r2SCAN run on SiO2 on fully strained Si0.75Ge0.25(110) (a_∥ = a_Si), Si dangling bond (backed by three Si, a centre of the Pb family) with added O near the interface, 0.8 Å from interface 2 on the Si0.75Ge0.25 side (remark: one site in one model; the site was built around H, so may be tight; a lower structure may be missing; the passivant also bonds to other atoms; the defect moves or rebonds away from this site; not checked against measurements) finished: passivation reaction energy relative to O2 molecules, with the Fermi level at Si0.75Ge0.25 midgap (negative if exothermic) = -3.20 eV, passivation reaction energy (negative if exothermic) from H2O, releasing H2 (Fermi level at mid-gap of Si0.75Ge0.25) = -0.71 eV